How well do first-principles methods describe RbAlSiO4 (Pna21)?

### Density
| source | value | notes |
|---|---|---|
| DFT (r2SCAN) | 3.16 g/cm³ | calculated |
| r²SCAN+rVV10 | 3.22 g/cm³ | calculated |
| PBE0 | 3.12 g/cm³ | calculated |
| measured | 3.14 g/cm³ | - |